amorphous InGaZnO4 of low density (4.75 g/cm³), O atom (bonded to 1 In, 1 Ga and 1 Zn; 3.08 Å from the defect) at interstitial H (charge -1; as H on metal; nearest metals In at 1.9 Å, In at 1.9 Å, Ga at 3.2 Å, Ga at 3.2 Å and Zn at 3.3 Å) by DFT-r2SCAN (remark: such values missed their lab check; a learned potential made the glass; usually not the lowest form at this charge; includes a lasting rearrangement of the glass) => quadrupole coupling C_Q of ¹⁷O 5.69 MHz, field-gradient asymmetry η 0.24
bare Mo(110), reaction F* + H* → HF (ligand's removal by adsorbed hydrogen; following HF → F* + H*), 1.12 nm² cell by transition-state theory on RPBE//r2SCAN+rVV10 (remark: not checked against measurements; the products lie above the transition state) => log10 of the rate constant of crossing the barrier in s⁻¹ (100 °C) -7.6, log10 of the rate constant of crossing the barrier in s⁻¹ (200 °C) -3.0, log10 of the rate constant of crossing the barrier in s⁻¹ (300 °C) -0.1, log10 of the rate constant of crossing the barrier in s⁻¹ (400 °C) 2.0
Si(100)-2×1:H, with a single H on every dimer atom, reaction Si-H* + Ru(EtCp)(dmpd) → Si-Ru(dmpd)* + EtCpH (with further changes of bonds; Ru(EtCp)(dmpd) = (2,4-dimethylpentadienyl)(ethylcyclopentadienyl)ruthenium), 1.18 nm² periodic slab model by r2SCAN+rVV10 (remark: this method missed its lab check on barriers; a lower path may exist; the saddle covers only part of the step) => transition-state energy (relative to the separated reactants) 1.03 eV
CH2NH* → CH2* + NH* on W(110) by harmonic transition-state theory on optB88-vdW//rev-vdW-DF2 (remark: the same calculation in rev-vdW-DF2 missed its lab check on barriers) => log10 of the forward rate constant in s⁻¹ (200 °C) 6.8, log10 of the forward rate constant in s⁻¹ (300 °C) 7.9, log10 of the forward rate constant in s⁻¹ (400 °C) 8.7, log10 of the backward rate constant in s⁻¹ (300 °C, per site at unit coverages) -3.2, log10 of the reaction probability per collision from the gas (300 °C) 0.0
amorphous SiO2 with 4.1 OH/nm², bis(cyclopentadienyl)ruthenium adsorbed on a full inhibitor layer of bis(dimethylamino)dimethylsilane (bound by SiMe2(NMe2)2 + H* → SiC4H12N* + C2H7N; 2.1 per nm²), less one molecule per cell,, 1.45 nm² periodic slab model by transition-state theory on optB88-vdW//r2SCAN+rVV10 (remark: not checked against measurements; one patch of a glass that a learned potential made; the reference layer relaxed to a lower form; the slab has a lower form; with estimated vibrations) => Arrhenius activation energy of molecular desorption (250 °C) 0.84 eV, log10 of the rate constant of molecular desorption in s⁻¹ (150 °C) 6.2, log10 of the rate constant of molecular desorption in s⁻¹ (250 °C) 8.2, log10 of the rate constant of molecular desorption in s⁻¹ (350 °C) 9.5
chlorinated m-HfO2(-111) with 9.2 Cl/nm², reaction Hf(HCOO)2* + Cl* + HCOOH(g) → Hf(HCOO)3* + HCl(g) at a top Hf atom (originally bonded to 4 O and 3 Cl), in-plane supercell area: 1.31 nm2 by RPBE//r2SCAN+rVV10 (remark: not checked against measurements; includes the strain of a crowded layer; may include a rearrangement of the surface) => reaction energy of the ligand's uptake 0.13 eV
rutile SnO2 in P4_2/mnm, nearest-neighbor V_O–V_O pair, charge +2, atom: Sn with 4 O at 2.05 to 2.06 Å, 2.1 Å from the defect by PBEsol ΔSCF on r2SCAN geometries (remark: such values missed their lab check, which had only other elements) => core-level Sn 3d binding-energy shift (relative to the perfect crystal) 0.64 eV
cyclo[C(C(C)(CH2))CH(O)CHC(C)CHCH]* + O* → cyclo[C(C(C)(CH2))CH(O)CC(C)CHCH]* + OH* on Ru(0001) by rev-vdW-DF2 (remark: this method missed its lab check) => activation barrier from the separately adsorbed reactants 2.19 eV
amorphous In2O3, In atom (bonded to 6 O; 3.29 Å from the defect) at an O vacancy holding one H (charge +1; as H on metal; the missing O was bonded to 3 In; nearest metals In at 2.3 Å, In at 2.7 Å, In at 2.8 Å, In at 2.8 Å and In at 3.6 Å) by LAK on r2SCAN geometries (remark: such values missed their lab check, which had only other elements; a learned potential made the glass; the sign means little, as η is near 1) => quadrupole coupling C_Q of ¹¹⁵In -123 MHz